Computed values

r²SCAN+rVV10 predicts that the reaction OH(surface) + 1/2 Cl2(g) → Cl(surface) + 1/2 O2(g) + 1/2 H2(g) on hydroxylated wurtzite ZnO(0001), with 5.6 bridging OH per nm², after replacing 5.5 OH per nm² by Cl (1.08 nm² cell) (remark: not checked against measurements; the polar slab has an unscreened field) has a mean reaction energy (from zero up to this coverage) of 0.59 eV. PBEsol ΔSCF on r²SCAN geometries predicts that interstitial H next to interstitial H in cubic BAs (F-43m) (charge 0, atom: As with 1 H at 1.50 Å and 3 B at 2.04 Å, 1.5 Å from the defect) (remark: such values missed their lab check) has a core-level As 3d binding-energy shift (relative to the perfect crystal) of 0.00 eV. ωB97X-D3(BJ) predicts that gaseous NbF2Cl⁺ (doublet, cation of: chlorodifluoroniobium) has a harmonic wavenumber (mode 1 of 6 in ascending order) of 69 cm-1, a harmonic wavenumber (mode 2 of 6 in ascending order) of 144 cm-1, a harmonic wavenumber (mode 3 of 6 in ascending order) of 180 cm-1, a harmonic wavenumber (mode 4 of 6 in ascending order) of 512 cm-1, a harmonic wavenumber (mode 5 of 6 in ascending order) of 783 cm-1 and a harmonic wavenumber (mode 6 of 6 in ascending order) of 805 cm-1. harmonic transition-state theory on rev-vdW-DF2 gives Ir(CH<sub>2</sub>CHCH<sub>2</sub>)(CO)<sub>3</sub>(a) → Ir(CH<sub>2</sub>CHCH<sub>2</sub>)(CO)<sub>2</sub>(a) + CO(a) on the iridium (111) surface (remark: this method missed its lab check on barriers; it probably has a faster way to split) a log10 of the backward rate constant in s⁻¹ (300 °C, per site at unit coverages) of 5.0 and a log10 of the reaction probability per collision from the gas (300 °C) of 0.0.